Calculated properties

According to r²SCAN+D3(BJ)+SOC, BaPtInSn<sub>2</sub> (Imm2, no. 44) has a density of states within about 0.2 eV of the Fermi level of 0.390 states/eV per atom.

At the r²SCAN+SOC level, HgCu2Bi (Pmmn) shows a density of states within about 0.2 eV of the Fermi level of 0.344 states/eV per atom.

According to PBEsol, La<sub>2</sub>CoNiO<sub>6</sub> (R-3, no. 148) (+3.6% shear strain between [11-20] and [1-100]) has a density of states within about 0.2 eV of the Fermi level of 0.636 states/eV per atom, a spin polarisation near the Fermi level of -55.09 % and a largest spin moment on one atom of 0.919 μB.

At the HSE06 level, La<sub>3</sub>In<sub>2</sub> (Immm, no. 71) shows a density of states within about 0.2 eV of the Fermi level of 0.647 states/eV per atom, a shear modulus (Hill average) of 23.12 GPa, a Young's modulus (Hill average) of 58.64 GPa, a Poisson's ratio (Hill average) of 0.268, a longitudinal speed of sound in a polycrystal of 3.320 km/s and a transverse speed of sound in a polycrystal of 1.869 km/s.